Q: What does r2SCAN meta-GGA give for orthorhombic Ge3NiPd3Ti2 [No. 38] (-0.75% equibiaxial strain in (001))?
A: The maximum distance from Ni to its first-shell neighbors is 2.526 Å and the lattice strain perpendicular to the (001) planes is 0.743 %.